crystal	system	theory	remark	result
unsupported 6-cation-layer ZrO2 (001) slab cleaved from the monoclinic P21/c phase	2×1 cell, bare, doped with 1 Y for Zr and 1 interstitial H per 54 Å² cell, dopants in the middle layers	PBEsol on r²SCAN+rVV10 geometries	not checked against measurements	solution energy (taking up bixbyite Y2O3 and H2O and giving off monoclinic ZrO2) -0.022 eV per Y; magnitude of the change on doping in the vacuum-level step 0.03 eV
6-cation-layer free-standing (10-10) slab of hexagonal wurtzite GaN (P63mc)	2×1 cell, bare, doped with 1 Y for Ga per 33 Å² cell, dopants in the second cation layer	one-shot HSE06 on r²SCAN+rVV10 orbitals and geometries	not checked against measurements	solution energy (taking up rock-salt YN and giving off wurtzite GaN) 1.208 eV per Y